Simulation summary

PBE predicts that hexagonal YH3O3 [P63/m] has a harmonic mean of the directional hole effective masses of 1.062 m0.
PBEsol gives orthorhombic ordered Ga0.2Al0.8Sb [No. 44] (uniaxial [010] strain of +2%) a harmonic mean of the directional hole effective masses of 0.140 m0, a strain energy of 2.709 meV atom⁻¹ and a uniaxial stress (tension positive) of 1.485 GPa.
PBE+D4 predicts that InAl2Sb3 [P3m1] has a harmonic mean of the directional hole effective masses of 0.095 m0.
PBEsol predicts that KNaNb2O6 [R3m] (+2.4% shear strain between [0001] and [1-100]) (remark: doubtful) has a harmonic mean of the directional hole effective masses of 1.581 m0.
rSCAN gives monoclinic SiGeAs2O [No. 4] a harmonic mean of the directional hole effective masses of 0.618 m0.
rev-vdW-DF2 gives orthorhombic ordered GeS0.5Se0.5 [No. 31] (+2.4% (010) biaxial strain) (remark: doubtful) a harmonic mean of the directional hole effective masses of 1.159 m0.
AM05 predicts that TiWO5 [C2] (remark: doubtful) has a harmonic mean of the directional hole effective masses of 3.282 m0.
WC gives Zr3Hf3N8 [R-3m] a harmonic mean of the directional hole effective masses of 0.596 m0.